crystal  symmetry  system  functional  remark  result
tetragonal TiRu$_4$Ge$_3$  I4/mmm  -  MACE-MPA-0 (machine-learned potential)  -  polycrystalline shear modulus in the Voigt-Reuss-Hill approximation 106.5 GPa; isotropic Young's modulus in the Voigt–Reuss–Hill (VRH) scheme 281.8 GPa; elastic constant C$_{11}$ 400.6 GPa; elastic constant C$_{12}$ 210.3 GPa; elastic constant C$_{13}$ 181.6 GPa; elastic constant C$_{33}$ 445.3 GPa
hexagonal NbPdSi(10-10) slab  P-62m  film thickness 9.2 Å  HSE12s  doubtful: it includes the strain energy of another functional's geometry  surface energy σ 2.1 J m⁻²
rhombohedral TaNb$_2$WC$_3$  R3m  neutral V$_{\mathrm{Ta}}$, 28-atom supercell  PBEsol+DMFT  -  largest lasting magnetic moment of any d shell in the paramagnetic regime 0.106 μB; largest instantaneous d-electron local moment 1.696 μB
hexagonal Pd$_2$AgZn$_6$(10-10) slab  P-62m  film thickness 6.4 Å  r2SCAN  -  calculated energy gap 0.0 eV
monoclinic FeCo$_4$Ni$_8$(100) slab  C2/m  film thickness 11.6 Å  PBEsol  -  workfunction 4.6 eV
Ni2AuSn4  R-3m  Zn substituting for Ni, 1 in 8  SevenNet-0 (machine-learned potential)  -  substitutional energy 0.8 eV
rhombohedral ScInSe$_2$(11-20) slab  R3m  film thickness 7.6 Å  r2SCAN  -  conduction band minimum below the vacuum level 3.9 eV
monoclinic Ba$_4$PtP  C2/c  -  HSE06  -  calculated energy gap 0.0 eV
Au3In4Bi3  P3m1  -  r2SCAN+D3(BJ)-ATM  -  density of electronic states g(E) within roughly 0.4 eV on either side of the Fermi level 0.387 states/eV per atom
monoclinic La$_2$PSe  C2/c  -  HSE06  -  calculated energy gap 0.0 eV
monoclinic HgC$_4$N$_2$H$_4$Br$_2$  C2/m  neutral V$_{\mathrm{H}}$, 26-atom supercell  r2SCAN+D3(BJ)  -  net spin magnetisation per cell 1 μB; largest single-site spin moment (m$_{max}$) 0.315 μB
orthorhombic Nb$_5$Cr  Cmmm  neutral H$_{\mathrm{i}}$, chromium-rich, 24 atoms/cell  r2SCAN  -  formation enthalpy -0.4 eV
monoclinic Ni$_5$Ge(100) slab  C2/m  film thickness 14.7 Å  r2SCAN  -  magnetic moment 0.4 μB/atom
NbB2  P-3m1  W substituting for Nb, 1 in 18  HSE06  -  density of electronic states g(E) within roughly 0.4 eV on either side of the Fermi level 0.296 states/eV per atom
monoclinic ordered TaMoS$_{0.5}$Se$_{3.5}$  Pm  -  r2SCAN  -  density of electronic states g(E) within roughly 0.4 eV on either side of the Fermi level 0.492 states/eV per atom
monoclinic BaGaTaO$_5$(010) slab  C2/c  film thickness 9.4 Å  HSE06  -  surface energy σ 2.1 J m⁻²
monoclinic copper germanium telluride (Cu$_2$GeTe$_3$)  Cm  Ir$_{\mathrm{Ge}}$, substituted fraction x = 1/5  HSE06  -  density of electronic states g(E) within roughly 0.4 eV on either side of the Fermi level 0.163 states/eV per atom
tetragonal rubidium hexachlorotellurate (Rb$_2$TeCl$_6$)  I4/m  -  r2SCAN  -  calculated direct gap E$_g$,dir 3.028 eV
tetragonal KCdAs  P4/nmm  -  GLLB-SC  -  calculated direct gap E$_g$,dir 1.203 eV
monoclinic Ga$_5$AlAs$_2$Sb$_4$  Cm  neutral V$_{\mathrm{As}}$ (next to 4 Ga), 36-atom supercell  r2SCAN  -  largest displacement of a host atom 2.659 Å
rhombohedral LiUO$_3$  R3c  -  M05-2X  doubtful  calculated largest eigenvalue gap in the neighborhood of the Fermi level 7.909 eV
hexagonal NbNi$_7$  P-6m2  Cu$_{\mathrm{Ni}}$ (site 3 of 3), substituted fraction x = 1/21  r2SCAN  -  density of electronic states g(E) within roughly 0.4 eV on either side of the Fermi level 1.245 states/eV per atom
monoclinic Pd$_3$AuSn  C2/c  -  MACE-MPA-0 (machine-learned potential)  without LO-TO splitting  highest-frequency Γ mode without LO–TO splitting 171 cm^-1
rhombohedral La$_2$CuAl$_6$Si$_4$(10-11) slab  R-3m  film thickness 10.8 Å  HSEsol  -  calculated energy gap 0.0 eV